{"formula": "orthorhombic Zr4MgN5", "sg": "Immm", "case": "-1.5% biaxial strain in the (001) plane", "xc": "r²SCAN", "maximum first-shell Mg–neighbour separation r_max [Å]": 2.262, "out-of-plane strain ε_⊥ for the (001) orientation [%]": 0.937}